Calculated properties

SOGGA gives Sr2SiGeH12 [R-3m] (-1.2% biaxial strain in the (0001) plane) a theoretical direct band gap of 2.226 eV.
HSE06 predicts that CoCdCsH6 [P312, trigonal] (pressure: 9 GPa) has a theoretical direct band gap of 4.231 eV.
r2SCAN predicts that YFeIn [C2/m] has a ρ of 6.591 g/cc, a mean nearest-neighbour (NN) spacing of 2.648 Å, a cell parameter a of 13.16 Å, a lattice constant b of 3.812 Å, a unit cell dimension c of 5.320 Å and a conventional-cell β of 101.5 deg.
PET-MAD-S 1.6 (machine-learned potential) predicts that SnAlV6 [P3, trigonal] has a formation enthalpy of -0.15 eV atom⁻¹.
HSE06 gives SrCuSe2 [Cmcm] (on the lattice of SrCuS2) a density of states N(E) averaged over approximately EF ± 0.2 eV of 0.097 states/eV per atom.
AM05 predicts that In3ZnCo4 [P4/mmm, tetragonal] has a volume per atom of 13.7 Å³ per atom.
MACE-MPA-0 (machine-learned potential) predicts that RhCo3Ag [R3m] (remark: without LO-TO splitting) has an ω_max(Γ) of 224 cm⁻¹.
MACE-MPA-0 (machine-learned potential) gives Ga2Rb2As2O [C2/m, monoclinic] a volume per atom of 25.3 Å³ per atom.